Calculated properties

Formula, Symmetry, Case, Functional, Remark, Result
individual carbon atom on otherwise adsorbate-free W2N(001) with a tetragonal β-Mo2N-type lattice, -, -, RPBE, "not checked against measurements; the adatom is metastable, as it's lower once it enters or rearranges the surface; the surface is metastable, as it has a lower form", energy change on adsorbing an isolated atom on the surface (negative if bound) -7.393 eV
Ruddlesden-Popper Sr4Ti3O10 with 2 La for Sr and 2 Al for Ti in 2 formula units, -, "lowest arrangement found, stress-free, space group C2, the ideal Ruddlesden-Popper cell's axes a ≤ b", PBEsol on r²SCAN+rVV10 geometries, not checked against measurements, mean Born effective charge Z*aa of Sr 2.46 e; average Born effective charge of Sr along the b axis 2.46 e; mean Born effective charge Z*cc of Sr 2.81 e; mean Born effective charge Z*aa of La 4.45 e; average Born effective charge of La along the b axis 4.44 e; mean Born effective charge Z*cc of La 3.74 e
CCCC/Mo(321) adsorption system, -, -, rev-vdW-DF2, -, net QTAIM charge on the adsorbate -2.54 e; work function change upon adsorption at one adsorbate per 1.11 nm² 0.13 eV; highest adsorbate normal-mode frequency (harmonic approximation) 1276 1/cm
"Si(CH3)(OH)2–OSi(OH)3 + HF·H3O⁺ (aqueous Si–O cleavage, low-k OSG cluster model)", -, "3 further explicit waters, etchant at 1 mol/L, its parts already together, associative path", r²SCAN-D4/SMD//B3LYP-D4, this method missed its lab check, "G_rel of the reactant complex (RC) at 25 °C, with the infinitely separated reactants set to zero 9.5 kJ/mol; Gibbs energy change at 25 °C on going from the separated reactants to transition state 1 (Si-F formation accompanied by 2 H transfers) 52.4 kJ/mol; Gibbs free energy of the first intermediate (adduct) relative to the separated reactants at 25 °C 24.3 kJ/mol; relative Gibbs energy of TS2 (hydrogen transfer, 25 °C, separated reactants as zero) 47.1 kJ/mol; ΔG(IM2) relative to isolated reactants (adduct, T = 25 °C) 46.6 kJ/mol; Int3 adduct free energy vs. free reactants (25 °C) 41.7 kJ/mol"
the gas-phase reaction Ru(PhEt)(dmbd) → Ru(PhEt) + dmbd, -, "PhEt: ethylbenzene, dmbd: 2,3-dimethylbutadiene", ωB97M-V//PBE0-D3(BJ), "not checked against measurements; unsure, as CCSD(T) disagrees", bond dissociation enthalpy (BDE) at 298 K 343.9 kJ/mol; ΔGr at 298 K and 1 bar 279 kJ/mol; ΔGr at 500 K and 1 bar 235 kJ/mol; ΔGr at 700 K and 1 bar 191 kJ/mol
rock-salt Al0.67Sc0.33N co-doped with 2.08 at.% Mg and 2.08 at.% Ti (cation basis), -, "stress-free, one quasi-random Al30Sc16TiMgN48 cell", DFT-r2SCAN, not checked against measurements, cell parameter a 4.228 angstrom
Lu2Cu2In, P4/mbm, r2SCAN structure, PBEsol + Boltzmann transport with a constant relaxation time, the same calculation in r2SCAN missed its lab check on Hall coefficients for a constant mean free path; so anisotropic that a polycrystal's value can lie far from the mean, "ordinary Hall coefficient R0 at 295 K in a weak field parallel to a (negative for electron-like carriers) 1.85 ×10⁻¹⁰ m³/C; 295 K low-field ordinary Hall coefficient (B along c, electrons negative, holes positive) 1.96 ×10⁻¹⁰ m³/C; direction-averaged ordinary low-field Hall coefficient RH at 295 K (negative for electrons) 1.89 ×10⁻¹⁰ m³/C"
Pt2CuIn, P4/mmm, r2SCAN structure, PBEsol + Boltzmann transport with a constant mean free path, the same calculation in r2SCAN missed its lab check, "ordinary Hall coefficient R0 at 295 K in a weak field parallel to a (negative for electron-like carriers) 1.66 ×10⁻¹⁰ m³/C; 295 K low-field ordinary Hall coefficient (B along c, electrons negative, holes positive) 8.25 ×10⁻¹⁰ m³/C; direction-averaged ordinary low-field Hall coefficient RH at 295 K (negative for electrons) 3.86 ×10⁻¹⁰ m³/C"
organosilicate glass (SiCOH) with two methyl groups to three Si (modelled as Si27C18O45H54), -, "reaction Si-O + NH3 → Si-NH2 + H-O of one molecule with one Si-O bond, at one 1.61 Å bond picked as typical, with the attacked Si bonded to 4 O, and the leaving O to 2 Si at an angle of 145° to the bond, with the molecule beside it, before it reacts", r²SCAN+rVV10, the glass is a bond-switching model, Si···O separation of the attacked centre and the leaving atom 1.61 angstrom; d(Si–N) between the attacked atom and the N from the molecule 3.29 angstrom; distance between the N of the molecule and the transferred H 1.02 angstrom; distance between the leaving-group oxygen and the transferring hydrogen 2.90 angstrom
reaction TiCpCl3* + H* → TiCl3* + CpH* on Si-terminated C49-TiSi2(021) (axes a < c < b), -, -, harmonic transition-state theory on optB88-vdW//rev-vdW-DF2, "the same calculation in rev-vdW-DF2 missed its lab check on barriers; only an estimate, as no saddle converged", log10 of the forward rate constant in site⁻¹ s⁻¹ at 200 °C and unit coverages -1.0; log10 of the forward rate constant in site⁻¹ s⁻¹ at 300 °C and unit coverages 1.5; log10 of the forward rate constant in site⁻¹ s⁻¹ at 400 °C and unit coverages 3.2
"incorporated water (one molecule, as H2O or two hydroxyls) in amorphous In-Ga-Zn-O with [In]:[Ga]:[Zn] = 1:4:1", -, "at a site beside a void where it rests at charge 0 as two hydroxyls, with O bonded to Ga at 1.97 Å, In at 2.19 Å, and O bonded to Ga at 1.97 Å, Ga at 2.04 Å, Zn at 2.44 Å", HISS, "a learned potential made the glass; not checked against measurements, and a related check on crystals missed; one site in one model; includes a lasting rearrangement of the glass", total energy of the two-hydroxyl configuration minus that of the molecular configuration -0.24 eV
SrF2 (bulk), Fm-3m, etch reaction SrF2(s) + CH4(g) → SrF(CH3)(g) + HF(g), r²SCAN+rVV10, -, overall reaction energy per removed atom 7.44 eV
short-circuited NiSi2(111)/Al0.67Sc0.33N(0001)/NiSi2(111) capacitor with a wurtzite film and Si-terminated electrodes, -, "8 cation planes thick, ordered alloy with zigzag chains of the rarer cation, fluorite-type NiSi2 strained to fit the film, abrupt single-domain model, at the interface that the polarization points away from", r²SCAN+rVV10, not checked against measurements, "interfacial N–Si contact density (N in the film, Si in the electrode) 8.4 per nm²; minimum N(film)–Si(electrode) interatomic distance d_min 1.79 angstrom; mean contact distance d(N_film–Si_electrode) 1.83 angstrom; interfacial Al–Si contact density (Al in the film, Si in the electrode) 1.2 per nm²; minimum Al(film)–Si(electrode) interatomic distance d_min 2.72 angstrom; mean contact distance d(Al_film–Si_electrode) 2.72 angstrom"
an interstitial N2 molecule in amorphous In-Ga-Zn oxide (In:Ga:Zn = 1:2:1), -, "charge 0, as an N2 molecule, with N bonded to no metal, and N bonded to no metal", DFT-r2SCAN, a learned potential made the glass, "N–N bond distance 1.095 angstrom; maximum harmonic wavenumber ν̃_max of the defect atoms, host held fixed 2379 1/cm; mean atoms-in-molecules (AIM) charge of that nitrogen -0.04 e"
SiCl2N(CH3)2 adsorbed on Si-terminated ZrSi2(021) (axes c < a < b), -, -, rev-vdW-DF2, -, "shortest bond between an Si atom of the adsorbate and an Si atom of the surface 2.33 angstrom; shortest interfacial Cl–Zr bond, adsorbate Cl to surface Zr 2.97 angstrom; internal C-N bond length of the adsorbate 1.46 angstrom; internal N-Si bond length of the adsorbate 1.71 angstrom; longest Si-Cl bond length in the adsorbate 2.12 angstrom"
Al(CH3)Br2 adsorbed on the Al-terminated Al3Ta(110) surface, -, -, detailed balance with unit sticking on rev-vdW-DF2, this method missed its lab check on binding energies, base-10 logarithm of the desorption rate constant in s⁻¹ at 200 °C -4.2; base-10 logarithm of the desorption rate constant in s⁻¹ at 300 °C -0.5; base-10 logarithm of the desorption rate constant in s⁻¹ at 400 °C 2.0
molybdenum interstitial in amorphous HfAl2O5, -, "charge +2, mean over cells' lowest sites", DFT-r2SCAN, this method missed its lab check; a learned potential made the glass, nearest-neighbor distance of Mo 2.12 angstrom
amorphous In-Zn-O with In:Zn = 1:3, -, "Zn atom (bonded to 4 O at 1.95 to 2.04 Å) (the lower in coupling of 2 such), defect-free, quenched sample 1", HSE06 on r²SCAN geometries, such values missed their lab check; a learned potential made the glass, ⁶⁷Zn NMR quadrupolar coupling parameter C_Q -17.3 MHz
amorphous InGaZnO4, -, "O atom (bonded to 1 In, 1 Ga and 1 Zn; to 1 In, 1 Ga and 2 Zn without the defect; 3.66 Å from the defect) at an O vacancy (charge +2; the missing O was bonded to 1 Ga and 2 Zn; nearest metals Zn at 1.9 Å, Ga at 2.1 Å, Zn at 2.6 Å, Zn at 2.8 Å and Zn at 3.3 Å)", DFT-r2SCAN, "not checked against measurements; a learned potential made the glass; without the cell's charged background, about 0.2 eV higher per unit of positive charge; with the core hole its sign may differ", initial-state O 1s core-level shift (CLS) from the mean O binding energy in the defect-free film -0.01 eV; initial-state O 1s core-level binding energy shift relative to the same atom in the defect-free structure -0.91 eV
surface reaction CH2C(C)NCHC* + O* ⟶ CHC(C)NCHC* + OH* on the Ni(111) slab, -, -, harmonic transition-state theory on optB88-vdW//rev-vdW-DF2, the same calculation in rev-vdW-DF2 missed its lab check on barriers, "log10 of the forward rate constant in site⁻¹ s⁻¹ at 200 °C and unit coverages 0.0; log10 of the forward rate constant in site⁻¹ s⁻¹ at 300 °C and unit coverages 2.3; log10 of the forward rate constant in site⁻¹ s⁻¹ at 400 °C and unit coverages 4.0; log10 of the reverse rate coefficient in s⁻¹ per surface site at 300 °C, for unit coverages of the reacting species 4.6"
free-standing (0001) film of 5 cation layers cut from layered hexagonal (P63/mmc) GaN, -, "indexed on a 3.3 × 3.3 × 4.7 Å cell, bare", r²SCAN+rVV10, not checked against measurements, "effective coordination number in cation layer 1 from the surface, averaged over both faces 3.4; effective coordination number in cation layer 2 from the surface, averaged over both faces 3.5; effective coordination number in cation layer 3 from the surface, averaged over both faces 3.5"
otherwise H-covered 4H-SiC(11-20), -, "reaction CH3* → CH2* + H* (decomposition of an adsorbed fragment; the group's H moves to a surface C atom that is bonded to its site) at two bonded surface atoms (Si-CH3 and bare C), 1.07 nm² cell", ωB97M-V//r²SCAN+rVV10, not checked against measurements, reaction energy ΔE -0.03 eV
Cu(111) + adatom, -, "reaction Cu* + HCl(g) + PEt3(g) → CuCl(PEt3)(g) + 0.5 H2(g) at the added Cu atom (originally bonded to 3 Cu), 1.37 nm² cell", RPBE//r²SCAN+rVV10, not checked against measurements, overall reaction energy per removed atom -1.31 eV
diamond cubic Si, -, "Ni_Si center, charge -1, spin 1/2, about Cs symmetry, nucleus: Si with 1 Ni at 2.27 Å and 3 Si at 2.35 to 2.39 Å, 2.27 Å from the atom with the most spin, mean of 2 alike", PBEsol on HSE06 geometries, not the lowest state that a search found; the ground state is unsure, ∫(ρ↑ − ρ↓) dV over the atom's Voronoi cell 0.108 electrons